Computed values

At the r2SCAN level, tantala (space group Pmmn) (remark: doubtful: two programs disagree under PBEsol) shows a ⟨dNN⟩ of 1.902 Å. At the r2SCAN level, Sc2Rh6B (space group Fm-3m) (on the lattice of Ti2Rh6B) shows a ⟨dNN⟩ of 2.193 Å and an average distance from the Sc site to its 12 nearest neighbors of 2.771 Å. At the r2SCAN level, Ga2AlN3 (space group I-4m2) (+1.6% uniaxial strain along [110], other dimensions held) shows a ⟨dNN⟩ of 1.931 Å, a shortest N nearest-neighbour distance of 1.905 Å and a maximum first-shell N–neighbour separation r_max of 1.963 Å. At the PBEsol level, NbPd2Zn (space group Fmmm) (on the lattice of VPd2Zn) shows a ⟨dNN⟩ of 2.676 Å and an average distance from the Nb site to its 12 nearest neighbors of 2.699 Å. According to PBEsol, Pb4Zn2SnTe7 (space group R3m) (on the lattice of Pb4Cd2SnTe7) has a ⟨dNN⟩ of 3.040 Å and an average distance from the Zn site to its 6 nearest neighbors of 2.981 Å. According to r²SCAN+D3(BJ), GaS (space group R3m) (+3% biaxial strain in the (0001) plane, other dimensions held) has a ⟨dNN⟩ of 2.360 Å, a shortest Ga nearest-neighbour distance of 2.360 Å and a maximum first-shell Ga–neighbour separation r_max of 2.442 Å. According to r2SCAN, Ti2Cu3 (space group C2/m) (on the lattice of Ti2Pd3) has a ⟨dNN⟩ of 2.690 Å and an average distance from the Cu site to its 12 nearest neighbors of 2.785 Å. According to r2SCAN, cuprite (copper(I) oxide) (+2.25% uniaxial strain along [111], other dimensions held) has a ⟨dNN⟩ of 1.852 Å, a shortest Cu nearest-neighbour distance of 1.852 Å and a maximum first-shell Cu–neighbour separation r_max of 1.855 Å.